{"formula": "monoclinic calcium cobalt niobium oxide (Ca2CoNb2O8)", "sg": "C2/c, #15", "xc": "r2SCAN+U", "n(Co 3d) per atom summed over filled states": 7.1, "mean energy of the filled cobalt 3d states measured from the valence band edge [eV]": -2.49, "n(Nb 4d) per atom summed over filled states": 2.5, "mean energy of the filled niobium 4d states measured from the valence band edge [eV]": -3.99, "n(O 2p) per atom summed over filled states": 5.0, "mean energy of the filled oxygen 2p states measured from the valence band edge [eV]": -2.66}
{"formula": "triclinic C4H10BClN2O", "sg": "P-1, #2", "xc": "r2SCAN+rVV10", "n(C 2p) per atom summed over filled states": 2.8, "mean energy of the filled carbon 2p states measured from the valence band edge [eV]": -4.21, "n(H 1s) per atom summed over filled states": 0.7, "mean energy of the filled hydrogen 1s states measured from the valence band edge [eV]": -4.32, "n(B 2p) per atom summed over filled states": 2.4, "mean energy of the filled boron 2p states measured from the valence band edge [eV]": -2.57}
{"formula": "Sc5Ag3", "sg": "P4/mmm", "xc": "DFT (r2SCAN)", "n(Sc 3d) per atom summed over filled states": 1.9, "normalized first moment of the occupied Sc 3d projected density of states about EF [eV]": -1.28, "n(Ag 4d) per atom summed over filled states": 9.7, "normalized first moment of the occupied Ag 4d projected density of states about EF [eV]": -5.32}
{"formula": "paulmooreite (Pb2As2O5)", "xc": "DFT (r2SCAN)", "n(As 4p) per atom summed over filled states": 1.8, "mean energy of the filled arsenic 4p states measured from the valence band edge [eV]": -3.85, "n(O 2p) per atom summed over filled states": 4.9, "mean energy of the filled oxygen 2p states measured from the valence band edge [eV]": -3.12}